{"compound": "Sn2Se3S", "space_group": "#31", "method": "r²SCAN+rVV10", "m_dh* [m_e]": 1.9, "effective valence band density of states (300 K) [per cm³]": 6.3e+19, "energy offset between the first and second valence bands [eV]": 0.02}
{"compound": "Hg(HF2)2", "space_group": "#70", "method": "r²SCAN", "mean Hg Bader volume [Å3]": 16.6, "mean H Bader volume [Å3]": 0.9, "mean F Bader volume [Å3]": 14.5}
{"compound": "Cu2HfGa", "space_group": "#194", "method": "r²SCAN", "C_abs/V of a small sphere in water (400–700 nm) [μm²/μm³]": 11, "C_abs/V of a small sphere in water (700–1350 nm) [μm²/μm³]": 5.3}
{"compound": "Ti2MoAl", "space_group": "P4/mmm", "method": "r²SCAN", "occupation n_3d per Ti atom": 2.9, "Ti 3d-band center vs. E_F (occupied states) [eV]": -1.55, "occupation n_4d per Mo atom": 5.5, "Mo 4d-band center vs. E_F (occupied states) [eV]": -1.79, "occupation n_3p per Al atom": 2.5, "Al 3p-band center vs. E_F (occupied states) [eV]": -2.50}